| compound | symmetry | system | method | computed band gap E_g [eV] |
|---|---|---|---|---|
| Cu₃TaTe₃Se | R3m | +2.4% biaxial strain in (101̄0), no Poisson relaxation | r2SCAN0 | 2.6 |